First-principles data

Task: estimate the G0W0@r2SCAN + r2SCAN relaxation energies result for interstitial nickel in C-type Dy2O3 (remark: a lower state may be missing; less sure for a partly filled d or f shell; an unsure finite-size correction; the carriers may be the host's own; a charge may not be stable; the host's gap may be too narrow; not converged with the cell's size; not checked against measurements).
Answer: (+4/+3) charge transition level above the VBM 0.43 eV

Task: estimate the HSE result for Cr on Cd's site in zinc-blende CdTe in F-43m (remark: spin-orbit coupling matters here, and is left out; less sure for a partly filled d or f shell; a charge may not be stable; this method missed its lab check).
Answer: (+1/0) charge transition level above the VBM 0.03 eV and (+1/0) charge transition level below the CBM 1.54 eV

Task: estimate the r2SCAN+rVV10 result for Mn_Mo–H_ad complex in free-standing monolayer 2H-MoTe2 (remark: the same atoms are lower as another defect; such values missed their lab check).
Answer: (+1/0) charge transition level above the VBM 0.19 eV, (+1/0) charge transition level below the CBM 0.99 eV, vacuum-referenced (+1/0) charge transition level -4.89 eV, (0/-1) charge transition level above the VBM 0.74 eV, (0/-1) charge transition level below the CBM 0.43 eV and vacuum-referenced (0/-1) charge transition level -4.33 eV

Task: estimate the DD-RSH-CAM result for interstitial nitrogen in 1T-HfS2 (remark: a lower state may be missing; a charge may not be stable; this method missed its lab check).
Answer: (+1/0) charge transition level above the VBM 0.32 eV, (+1/0) charge transition level below the CBM 1.74 eV, (0/-1) charge transition level above the VBM 0.49 eV and (0/-1) charge transition level below the CBM 1.57 eV

Q: What does HSE give for titanium at the silicon position neighboring the nitrogen vacancy in β-Si3N4 (in its lowest form at each charge) (remark: not checked against measurements)?
A: The (0/-1) charge transition level above the VBM is 2.83 eV, the pressure coefficient of the (0/-1) transition level relative to the valence band maximum is 12 meV/GPa and the d[E_C − ε(0/-1)]/dP is 2 meV/GPa.

Task: estimate the DD-RSH-CAM result for yttrium at the titanium position in rhombohedral BaTiO3 (remark: this method missed its lab check).
Answer: (+1/-1) charge transition level above the VBM 1.35 eV and (+1/-1) charge transition level below the CBM 3.84 eV

Task: estimate the HSE06 on r2SCAN geometries result for Ru interstitial in a-TiSi2O6 (mean over cells' lowest sites) (remark: not checked against measurements; a learned potential made the glass).
Answer: (+3/+2) charge transition level above the VBM 1.59 eV

Q: What does DD-r2SCAN give for calcium at the gallium position neighboring zirconium at the gallium position in beta-Ga2O3 in C2/m (in its lowest form at each charge) (remark: not checked against measurements)?
A: The (+1/0) charge transition level above the VBM is 1.25 eV, the pressure coefficient of the (+1/0) transition level relative to the valence band maximum is -6 meV/GPa and the d[E_C − ε(+1/0)]/dP is 51 meV/GPa.

Q: What does r²SCAN give for As on Al's site in wurtzite AlN in P63mc (net spin 0 μB at charge 0 and 1 μB at charge -1) (remark: one charge is never the lowest (negative U); this method missed its lab check)?
A: The (0/-1) charge transition level above the VBM is 3.99 eV and the (0/-1) charge transition level below the CBM is 0.92 eV.

Q: What does HSE give for cobalt at a substitutional site in cubic diamond (C) (net spin 1 μB at charge 0 and 2 μB at charge -1)?
A: The (0/-1) charge transition level above the VBM is 3.26 eV and the (0/-1) charge transition level below the CBM is 2.03 eV.

Q: What does r2SCAN+rVV10 with HSE06 band edges give for carbon at the zinc position in MgZnSe2 in P-4m2 (an ordered alloy) (remark: a charge may not be stable; the host's gap may be too narrow)?
A: The (-1/-2) charge transition level above the VBM is 2.91 eV and the (-1/-2) charge transition level below the CBM is 0.03 eV.

Q: What does r²SCAN give for interstitial tungsten in sapphire (Al2O3) (net spin 0 μB at charge +4 and 1 μB at charge +3) (remark: the same atoms are lower as another defect; one charge is never the lowest (negative U); the spin is unsure; it has rearranged away from the named sites; this method missed its lab check)?
A: The (+4/+3) charge transition level above the VBM is 2.45 eV and the (+4/+3) charge transition level below the CBM is 4.70 eV.

Q: What does HSE give for interstitial titanium in Al2SbAs in P-4m2 (an ordered alloy) (remark: a lower state may be missing; spin-orbit coupling matters here, and is left out; less sure for a partly filled d or f shell; this method missed its lab check)?
A: The (+2/+1) charge transition level above the VBM is 0.51 eV and the (+2/+1) charge transition level below the CBM is 0.83 eV.

Q: What does DD-r2SCAN give for F on O's site next to Zr on Hf's site in HfO2 in Pca21 (in its lowest form at each charge) (remark: not checked against measurements)?
A: The (+1/0) charge transition level above the VBM is 5.77 eV, the pressure coefficient of the (+1/0) transition level relative to the valence band maximum is 18 meV/GPa and the d[E_C − ε(+1/0)]/dP is -7 meV/GPa.

Q: What does HSE give for Zn on Mo's site in free-standing monolayer 2H-MoSe2 (remark: a charge is only barely stable; such values missed their lab check)?
A: The (+1/0) charge transition level above the VBM is 0.12 eV, the (+1/0) charge transition level below the CBM is 1.86 eV and the vacuum-referenced (+1/0) charge transition level is -5.61 eV.

Task: estimate the DD-r2SCAN result for aluminum at the indium position neighboring molybdenum at the indium position in cubic In2O3 (in its lowest form at each charge) (remark: not checked against measurements).
Answer: (+2/+1) charge transition level above the VBM 2.69 eV, pressure coefficient of the (+2/+1) transition level relative to the valence band maximum -19 meV/GPa and d[E_C − ε(+2/+1)]/dP 55 meV/GPa

Task: estimate the HISS result for cadmium at the magnesium position in MgO (net spin 1 μB at charge +1 and 0 μB at charge 0) (remark: this method missed its lab check).
Answer: (+1/0) charge transition level above the VBM 0.55 eV and (+1/0) charge transition level below the CBM 7.26 eV

Task: estimate the HISS result for cadmium at the gallium position neighboring the gallium vacancy in GaN (net spin 1 μB at charge +1 and 0 μB at charge 0) (remark: the same atoms are lower as another defect; this method missed its lab check).
Answer: (+1/0) charge transition level above the VBM 1.51 eV and (+1/0) charge transition level below the CBM 2.55 eV

Task: estimate the DD-RSH-CAM result for Li on Al's site in rhombohedral LaAlO3 in R-3c (remark: r2SCAN misplaces the host's 4f levels; the host's gap may be too wide).
Answer: (+2/0) charge transition level above the VBM 1.28 eV, (+2/0) charge transition level below the CBM 5.13 eV, (0/-2) charge transition level above the VBM 1.51 eV and (0/-2) charge transition level below the CBM 4.91 eV

Task: estimate the HISS result for a phosphorus-on-gallium antisite in GaP (net spin 0 μB at charge 0 and 1 μB at charge -1) (remark: this method missed its lab check).
Answer: (0/-1) charge transition level above the VBM 2.26 eV and (0/-1) charge transition level below the CBM 0.28 eV

Q: What does DD-r2SCAN give for niobium at the zirconium position neighboring the oxygen vacancy in monoclinic ZrO2 (in its lowest form at each charge) (remark: its two charges lie on unlike sites or axes; not checked against measurements)?
A: The (+1/0) charge transition level above the VBM is 4.30 eV, the pressure coefficient of the (+1/0) transition level relative to the valence band maximum is 19 meV/GPa and the d[E_C − ε(+1/0)]/dP is -17 meV/GPa.

Q: What does r2SCAN with HSE06 band edges give for phosphorus at the oxygen position in α-quartz GeO2 in P3121 (remark: not converged with the cell's size; an unsure finite-size correction; the host's gap may be too narrow; this method missed its lab check)?
A: The (+7/+3) charge transition level above the VBM is 0.97 eV and the (+7/+3) charge transition level below the CBM is 4.52 eV.

Q: What does HISS give for scandium at the silicon position in sinoite (Si2N2O) (net spin 2 μB at charge +1 and 1 μB at charge 0) (remark: this method missed its lab check)?
A: The (+1/0) charge transition level above the VBM is 0.50 eV and the (+1/0) charge transition level below the CBM is 6.93 eV.

Task: estimate the rev-vdW-DF2 result for As substitutional at the W site of freestanding single-layer 2H-WSe2 (remark: such values missed their lab check).
Answer: (+1/0) charge transition level above the VBM -0.03 eV, (+1/0) charge transition level below the CBM 1.63 eV, vacuum-referenced (+1/0) charge transition level -5.34 eV, (0/-1) charge transition level above the VBM 0.82 eV, (0/-1) charge transition level below the CBM 0.78 eV and vacuum-referenced (0/-1) charge transition level -4.50 eV

Q: What does DD-RSH-CAM give for zirconium at the indium position in InAl3P4 in P-43m (an ordered alloy) (remark: less sure for a partly filled d or f shell; this method missed its lab check)?
A: The (+1/0) charge transition level above the VBM is 1.80 eV and the (+1/0) charge transition level below the CBM is 0.75 eV.

Q: What does DD-RSH-CAM give for interstitial palladium in HfZrO4 in P-1 (an ordered alloy) (remark: a lower state may be missing; less sure for a partly filled d or f shell; this method missed its lab check)?
A: The (+3/+2) charge transition level above the VBM is 0.79 eV, the (+3/+2) charge transition level below the CBM is 5.73 eV, the (+2/+1) charge transition level above the VBM is 3.58 eV, the (+2/+1) charge transition level below the CBM is 2.94 eV, the (+1/0) charge transition level above the VBM is 4.03 eV and the (+1/0) charge transition level below the CBM is 2.49 eV.

Experiment gives ZnSe (F-43m) a defect level above the valence band of 1.75 eV (for Ti, donor (0/+), substitutional on cation site).
Q: What does HSE give for titanium at the zinc position in ZnSe (net spin 1 μB at charge +1 and 2 μB at charge 0)?
A: The (+1/0) charge transition level above the VBM is 1.37 eV and the (+1/0) charge transition level below the CBM is 1.05 eV.

Task: estimate the HISS result for vanadium at the tin position in rutile SnO2 in P42/mnm (net spin 1 μB at charge 0 and 2 μB at charge -1) (remark: this method missed its lab check).
Answer: (0/-1) charge transition level above the VBM 2.89 eV and (0/-1) charge transition level below the CBM 1.16 eV

Q: What does DD-r2SCAN give for interstitial hydrogen in cubic Y2O3 in Ia-3 (net spin 1 μB at charge 0 and 0 μB at charge -1, in a metastable form at charge 0) (remark: one charge is never the lowest (negative U))?
A: The (0/-1) charge transition level above the VBM is 2.50 eV and the (0/-1) charge transition level below the CBM is 4.32 eV.

Task: estimate the HSE result for carbon at the oxygen position neighboring interstitial potassium in α-quartz SiO2 (net spin 2 μB at charge +1 and 1 μB at charge 0, in a metastable form at charge 0).
Answer: (+1/0) charge transition level above the VBM 4.12 eV and (+1/0) charge transition level below the CBM 3.70 eV

Q: What does dielectric-dependent range-separated hybrid r2SCAN give for F_S in free-standing puckered monolayer SnS (remark: the defect holds the carrier little better than the perfect sheet does; such values missed their lab check)?
A: The (-1/-2) charge transition level above the VBM is 2.92 eV, the (-1/-2) charge transition level below the CBM is 0.17 eV and the vacuum-referenced (-1/-2) charge transition level is -2.75 eV.

Task: estimate the r2SCAN+rVV10 on r2SCAN geometries result for an extra Cr atom in hydrogenated amorphous silicon carbonitride (SiCN:H) with 39% H (mean over cells' lowest sites) (remark: not checked against measurements; the glass is a bond-switching model).
Answer: (+2/+1) charge transition level above the VBM 0.98 eV and (+1/0) charge transition level above the VBM 1.40 eV